formula, symmetry, theory, result
CmBr3, Cmcm, r²SCAN+rVV10, Cm-site μ_spin magnitude (incl. SO coupling) 6.60 Bohr magnetons
Ti2Pt9Ga, "P4/mmm, #123", DFT-r2SCAN, cell volume per atom 15.0 A^3/atom
Ca2SnGe2, P4/mbm, DFT-r2SCAN, enthalpy of formation -0.62 eV per atom
FeCo2Pt, I4/mmm, DFT-r2SCAN, "intraband plasma frequency 6.27 eV; Fermi velocity vF (rms) 5.09 ×10⁵ m/s; λ × ρ0 8.22 ×10⁻¹⁶ Ω m²; ωp,min 6.07 eV; largest intraband plasma frequency 6.64 eV; resistivity scaling figure of merit ρλ for the best axis 7.06 ×10⁻¹⁶ Ω m²"